{"formula": "Ni2Te3", "sg": "R-3", "xc": "HSE06", "density of states within about 0.2 eV of the Fermi level [states/eV per atom]": 0.434}
{"formula": "SnCr3N", "sg": "Pm-3m", "xc": "HSE12", "calculated band gap [eV]": 0.00}
{"formula": "Sn3WSe8", "sg": "R-3m", "xc": "r²SCAN+rVV10", "density [g/cm³]": 6.245, "mean distance to the nearest neighbour [Å]": 2.622, "lattice constant a [Å]": 7.645, "lattice constant c [Å]": 18.46, "mean distance from the Sn site to its 6 nearest neighbours [Å]": 2.735}
{"formula": "HfAu3NaTe4", "sg": "P-43m", "xc": "DD-PBE0", "calculated smallest direct gap [eV]": 1.379}
{"formula": "CaLaGeSn", "sg": "Amm2", "xc": "HSE06", "remark": "without LO-TO splitting", "top optical phonon [cm-1]": 189}
{"formula": "AlAuSc", "sg": "P-62c", "case": "+1.6% biaxial strain in the (10-10) plane", "xc": "PET-OMat-S (machine-learned potential)", "volume [Å³/atom]": 19.0}
{"formula": "Sn2CdPbSe4", "sg": "Cccm", "xc": "GGA-PBEsol", "energy relative to the I4/mmm order [meV/atom]": 6.976}
{"formula": "Cu5AgRu2", "sg": "P3m1", "case": "-1.5% uniaxial strain along [0001]", "xc": "PET-OMat-S (machine-learned potential)", "volume [Å³/atom]": 13.1}
{"formula": "C18H16O4S2", "sg": "P21/c", "xc": "optB86b-vdW", "mean electron mass [m_e]": 8.68}
{"formula": "ordered Hf0.5Zr0.25Ti0.25O2", "sg": "C2/m", "case": "+1.5% biaxial strain in the (001) plane, other dimensions held", "xc": "GAM", "remark": "doubtful", "mean electron mass [m_e]": 1.32}
{"formula": "Pd6FeMg", "sg": "Cmmm", "xc": "GGA-PBEsol", "calculated band gap [eV]": 0.00}
{"formula": "Ni3Pt3Hf2", "sg": "Pmmm", "xc": "rev-vdW-DF2", "remark": "doubtful: it includes the strain energy of another functional's geometry", "energy of formation [eV/atom]": -0.85}